First-principles data

PBEsol gives trigonal Ca3TlCd2 intermetallic (#164) a density of 5.627 g/cm³, a mean distance to the nearest neighbour of 3.269 Å, a lattice constant a of 5.342 Å, a lattice constant c of 6.561 Å, a mean distance from Tl to its 8 nearest neighbours of 3.274 Å and a mean distance from Cd to its 8 nearest neighbours of 3.275 Å.

PBEsol predicts that tetragonal barium tungstate (remark: doubtful) has an elastic Debye temperature of 259.0 K.